First-principles data

With r²SCAN+rVV10, we obtain for La5GeS4 in I4/m a stiffness coefficient c11 of 172 GPa, a stiffness coefficient c12 of 43.4 GPa, a stiffness coefficient c13 of 23.5 GPa, a stiffness coefficient c33 of 191 GPa, a stiffness coefficient c44 of 27.7 GPa and a stiffness coefficient c66 of 47.4 GPa.
Calculations on Sr2Pd3AgSn4 in P-4m2 with r²SCAN yield a reflectance (λ = 450 nm) of 44 %, a reflectance (λ = 550 nm) of 64 %, a reflectance (λ = 633 nm) of 70 % and a reflectance (λ = 650 nm) of 71 %.
Calculations on Zr4AuGa in P4/mcc with r²SCAN yield a CIELAB lightness L* of 80, an a* of 1, a CIE 1976 b* coordinate of 6 and a chroma C* of 6.
With r²SCAN+rVV10, we obtain for C9H15N9OZn in Cc an energy above the convex hull of 192 meV per atom, a cohesive energy of 4.47 eV/atom and a density ρ of 1.69 g cm⁻³.
Calculations on Tl4UTe5 in I4/m with r²SCAN+rVV10 yield a calculated band-gap energy (incl. SOC) of 0.00 eV.
Calculations on LuCuGa2 in Cmcm with r²SCAN yield an average Bader volume per Lu atom of 14.9 Å^3, an average Bader volume per Cu atom of 15.8 Å^3 and an average Bader volume per Ga atom of 18.2 Å^3.
With r²SCAN, we obtain for LaNi2In5 in Immm a reflectance dip wavelength of 520 nm and a reflectance at the dip of 52 %.
Calculations on Ca2CoNi3Ge4 in P-4m2 with r²SCAN yield a ⟨q_Bader⟩(Ca) of 1.40 e, a ⟨q_Bader⟩(Co) of -0.15 e, a ⟨q_Bader⟩(Ni) of -0.46 e and a ⟨q_Bader⟩(Ge) of -0.32 e.
With r²SCAN, we obtain for YNi4Al8 in I4/mmm an interband ε2 at 3 eV of 17 and an interband ε2 at 5 eV of 12.
With r²SCAN, we obtain for Pd5GeP in P4/mmm a DOS at EF of 0.41 per eV per atom.
Calculations on Y4RhSe2 in Cmcm with r²SCAN+rVV10 yield a volume per atom of 25.2 Å^3/atom.
With r²SCAN+rVV10, we obtain for Cs3YPu2Se6 in C2/m a formation enthalpy of -1.90 eV/atom.
Calculations on Ba2AuScO6 in R-3m with r²SCAN yield a ⟨q_Bader⟩(Ba) of 1.62 e, a ⟨q_Bader⟩(Au) of 1.67 e, a ⟨q_Bader⟩(Sc) of 2.04 e and a ⟨q_Bader⟩(O) of -1.16 e.
Calculations on Pd3Cu2Au8 in P2/m with r²SCAN yield a ρλ product along the least favorable axis of 15.8 ×10⁻¹⁶ Ω m².
Calculations on Sr6Fe5O15 in P1 with r²SCAN+U yield a conduction-band effective mass at 16° from the a axis of 6.9 m_e and a me* at 18° from the (010) plane normal of 10 m_e.
Calculations on CaCu2O4 in I4_1/amd with r²SCAN (remark: elastically unstable) yield a density ρ of 4.20 g cm⁻³.
Calculations on Ca2MgAl in P4/mmm with r²SCAN yield a plasma frequency ωp of 4.62 eV, an rms band velocity at the Fermi level of 6.42 ×10⁵ m/s, a figure of merit ρ0λ of 16.4 ×10⁻¹⁶ Ω m², an ωp,min of 4.44 eV, a maximum plasma frequency of 4.70 eV and a resistivity × MFP along the best axis of 15.6 ×10⁻¹⁶ Ω m².
With r²SCAN+rVV10 shifted to the HSE06 gap, we obtain for CsGdHgSe3 in Cmcm a static refractive index n(0) of 2.44, an optical permittivity ε_opt of 5.96, a real part of the complex refractive index at 589 nm of 2.66, a static electronic birefringence of 0.201, a birefringence at a wavelength of 589 nm of 0.282 and a photon energy hν at the 1 per micron onset of direct absorption of 2.45 eV.
Calculations on Mn3O2(BO3) in Pbam with r²SCAN+U yield an energy separation to the next valence band of the same spin of 0.00 eV.
Calculations on TaRhB3 in Cmcm with r²SCAN yield an interband ε2 at 0.5 eV of 43, an interband ε2 at 0.75 eV of 40, an interband ε2 at 1 eV of 38, an interband ε2 at 1.25 eV of 32, an interband ε2 at 1.5 eV of 26 and an interband ε2 at 2 eV of 24.
Calculations on Mn2Si in P-62m with r²SCAN yield a spectral extent of optical hyperbolicity of 0.00 eV and an average interband dielectric loss factor ε″ over the 800–2500 nm band of 32.
Calculations on SrZr4N6 in Cmcm with r²SCAN yield an electron effective mass of 0.85 m_e.
With r²SCAN, we obtain for ordered Ba0.5Ca1.5Zn in C2/m a formation enthalpy of -0.13 eV/atom.
With r²SCAN+U shifted to the HSE06 gap, we obtain for MnPtF6 in R-3 a static refractive index n(0) of 1.80, an optical permittivity ε_opt of 3.23, a real part of the complex refractive index at 589 nm of 1.88, a static electronic birefringence of 0.053, a birefringence at a wavelength of 589 nm of 0.070 and a V-number of 10.